formula	symmetry	case	functional	result
(10-12) PbAgPr surface	P63mc	top layer half a plane of Ag, then Pb and 2 Pr	r2SCAN	work function 3.35 eV
Si	-	N_Si-Ni_i associate	HSE06	net spin moment (charge +1) 0 μB